crystal	case	functional	shortest bond length from Cu to the ligand's O [Å]	longest bond length from Cu to the ligand's O [Å]	shortest bond length from Cu to water [Å]	longest bond length from Cu to water [Å]
aqueous [Cu(NO3)3(H2O)2]⁻	square pyramidal, doublet, ligand bound by 3 O; ligand, in any protonation state: nitrate	B3LYP-D4/C-PCM with no outer waters	1.997	2.033	1.985	2.253